Calculated properties

compound; symmetry; case; method; remark; result; experiment
ordered Sn0.5Ge0.5Se1.5S0.5; -; two-dimensional structure; HSE03; -; E_vac − E_VBM 6.26 eV; -
ZrB2; -; (11-20) film, about 8 Å thick; WC; -; work function φ 3.77 eV; -
B2CS; -; two-dimensional structure; DFT (LDA); -; electron effective mass m* 0.46 m₀; -
delta-Ni2Al3; P-3m1; -; DFT (LDA); doubtful: it includes the strain energy of another functional's geometry; formation energy from the elements -0.62 eV/atom; formation enthalpy = -67.5 kcal/mol (298 K)
Se2S; C2; -; PBE+D3(BJ); doubtful; hole effective mass mh* harmonically averaged over directions 0.374 m₀; -
Fe-Co-Ni compound FeCo2Ni3; P4mm; -; AM05; -; magnetic moment per atom 1.27 μ_B/atom; -
ScInN2; -; (11-20) film, about 8 Å thick ({110} on the underlying cubic axes); DFT-PBE; doubtful: the gap is so narrow that the bands may be crossed or inverted; theoretical lowest direct band-gap energy E_dir 0.057 eV; -
chromium monoarsenide (CrAs); -; slab model of the (010) surface, ca. 7 Å thick, outermost arsenic exchanged for phosphorus; DFT-r2SCAN; -; work function φ 4.79 eV; -
strontium niobium carbide SrNb3C6; R3m; -; DFT-PBE; -; formation energy from the elements 0.09 eV/atom; -
HfZr2GeO8; Pm; -; DFT-PBEsol; -; "theoretical largest spacing between adjacent energy levels near the Fermi level 3.864 eV; theoretical energy separation between the highest filled and lowest empty states 3.864 eV"; -
InAu2Bi; P-6m2; -; PET-OMAD-S (machine-learned potential); -; formation energy from the elements -0.12 eV/atom; -
TaVN2; P-6m2; (11-20) surface, 7.1 Å film; DFT-PBEsol; -; magnetic moment per atom 0.18 μ_B/atom; -
GeSb2Se2Te2; R3m; two-dimensional structure, 2-layer stack; vdW-DF-C09; doubtful: the gap is so narrow that the bands may be crossed or inverted; theoretical band gap 0.04 eV; -
FeNiC2O6; R-3; -; CHGNet 0.3.0 (machine-learned potential); -; bulk modulus K 88 GPa; -
ordered SnPtS3.5Se0.5; Cm; two-dimensional structure, 2-layer stack; r2SCAN+D3(BJ); -; hole effective mass mh* harmonically averaged over directions 1.208 m₀; -
palladium (Pd); -; slab model of the (001) surface, ca. 14 Å thick, outermost palladium exchanged for platinum; revPBE; -; work function φ 5.55 eV; -
Al8N2As4SbP; Fmm2; -; MACE-MPA-0 (machine-learned potential); -; bulk modulus K 91 GPa; -
ordered GaP0.75As0.25; P-4m2; neutral P vacancy (site 2 of 2), 32-atom host supercell, chemical potentials taken from the elemental phases; DFT-PBE; doubtful; formation enthalpy 3.27 eV; -
rock-salt PbSe; Fm-3m; (110) surface, 13.1 Å film; DFT (LDA); doubtful: it includes the strain energy of another functional's geometry; E_surf 0.47 J/m^2; -
CSi3(11-20); R3m; thickness t = 8.3 Å; WC; doubtful: it includes the strain energy of another functional's geometry; E_surf 1.08 J/m^2; -
aluminium nitride (AlN); -; Ge-for-Al substitution, 1-in-36 doping, with +2.4% equibiaxial strain parallel to (0001); DFT (LDA); doubtful: it includes the strain energy of another functional's geometry; ΔE_sub 4.75 eV; -
wurtzite ZnTe; P63mc; (11-20) surface, 8.6 Å film; DFT (LDA); -; EA 3.47 eV; ZnTe (zincblende, F-43m): electron affinity = 3.53 eV
tantalum niobium molybdenum phosphide TaNbMoP3; Amm2; -; DFT-r2SCAN; -; density of states within about 0.4 eV of the Fermi energy 0.345 states/eV per atom; -
ordered Hf0.25Ti0.75O2; P1; -; DFT-PBE; -; "cell length a 3.873 Å; length of lattice vector b 5.665 Å; cell length c 7.711 Å; crystal density 5.035 g cm⁻³; average nearest-neighbor distance 1.937 Å; average distance from Hf to its 6 nearest neighbors 2.069 Å"; -